Simulation summary

At the optB88-vdW level, the (100) surface of TiTaCu in P4/nmm (6.4 Å film) shows a density of states within about 0.2 eV of the Fermi level of 1.071 states/eV per atom.
According to LDA, GaZr₂Y in Cmcm has a density of states within about 0.2 eV of the Fermi level of 1.131 states/eV per atom.
At the HSE06+D3(BJ) level, an yttrium atom occupying a zirconium lattice site in 1T-ZrTe₂ in P-3m1 (sublattice concentration 1/9) (remark: doubtful: it includes the strain energy of another functional's geometry) shows a substitution energy of -0.61 eV.
According to GGA-PBEsol, the (100) surface of InAu7Ge2 in I4/mmm (6.5 Å film) has a mean distance to the nearest neighbour of 2.660 Å, a distance between the film's outermost nuclei of 4.874 Å and a shortest distance between two atoms of 2.589 Å.
According to HISS, Pb₃O₄(100) in Pbam (film thickness 10.2 Å) has an electron affinity of 4.26 eV.
According to HSE06, the (010) surface of TlGeI3 in Pnma (4.3 Å film) has a surface energy of 0.05 J/m².
According to PET-OMat-S (machine-learned potential), Sc₃YSb₃Te in Amm2 has a volume of 26.6 Å³ per atom.
At the rMS-RPBEl level, Nb₂HfB₄(100) in Immm (film thickness 7.9 Å) shows a computed band gap of 0.00 eV.
At the MACE-MPA-0 (machine-learned potential) level, Cd₂NaCsSb₂ in P-3m1 shows a bulk modulus of 24 GPa.
According to r²SCAN, PbLa in I4₁/amd has a computed band gap of 0.00 eV.
At the GGA-PBEsol level, Sn₄AgIr₃Sr₂ in P-4m2 shows a density of states within about 0.4 eV of the Fermi level of 0.605 states/eV per atom.
According to LDA (VWN), a tungsten atom occupying a titanium lattice site in Heusler AlCo₂Ti (x_W = 12.5%) has a density of states within about 0.4 eV of the Fermi level of 0.741 states/eV per atom, a spin polarisation near the Fermi level of 17.83 %, a net spin moment of the cell of 7.955 μB and a largest spin moment on one atom of 0.557 μB.
At the HSE06 level, the (100) surface of Co2Ni3Al2 in C2/m (11.2 Å film) shows a density of states within about 0.2 eV of the Fermi level of 0.222 states/eV per atom and a spin polarisation near the Fermi level of -13.43 %.
According to HSE06, NiTiP(001) in Pnma (film thickness 6.9 Å) has a net magnetic moment of 0.33 μB per atom.
According to CAM-B3LYP, β-Ga₂Se₃ has a computed widest gap near the Fermi level of 4.601 eV and a computed gap between filled and empty levels of 4.601 eV. Measurements on it find a band gap of 1.98 eV (β, 300 K, indirect, optical absorption).
According to HSE06, a manganese atom occupying a silicon lattice site in cubic BaSi₂ (sublattice concentration 1/16) (remark: doubtful) has a net spin moment of the cell of 5 μB.
At the r²SCAN level, ZnHgMg₂Se₄(100) in I-42m (film thickness 5.9 Å) shows an electron affinity of 4.91 eV.
According to SevenNet-0 (machine-learned potential), neutral interstitial oxygen in Zr₃C₂Si in P6₃/mmc (36-atom supercell, referenced to the pure elements) has a formation energy of -2.73 eV.
At the GGA-PBEsol level, a neutral gallium vacancy in GaIn₂Mg₇ in P3m1 (supercell of 70 atoms) shows a density of states within about 0.4 eV of the Fermi level of 0.371 states/eV per atom.
At the r2SCAN+rVV10 level, the (100) surface of Zr2BN in Cmcm (8.3 Å film) shows a density of states within about 0.2 eV of the Fermi level of 0.451 states/eV per atom.
At the optPBE-vdW level, CuPtO₂ in R-3m shows a density of states within about 0.4 eV of the Fermi level of 0.808 states/eV per atom.
At the r²SCAN level, neutral antisite antimony on the indium sublattice (site 2 of 3) in AlIn₃As₂Sb₂ in P1 (32-atom supercell, referenced to the pure elements) (remark: doubtful) shows a formation energy of 1.83 eV.
According to r²SCAN, a tellurium atom occupying a phosphorus lattice site in ZnNi₅P in P4/mmm (sublattice concentration 1/4) has a lattice constant a of 3.609 Å, a lattice constant c of 6.289 Å, a mean distance from the doped site to its 8 nearest neighbours of 2.399 Å and a change in volume per atom of 4.162 %.
At the GGA-PBEsol level, Zr4SnPN2 in P-6m2 shows a density of states within about 0.2 eV of the Fermi level of 0.334 states/eV per atom, a shear modulus (Hill average) of 95.59 GPa, a Young's modulus (Hill average) of 241.4 GPa, an elastic constant C11 of 268.5 GPa, an elastic constant C12 of 108.8 GPa and an elastic constant C13 of 118.2 GPa.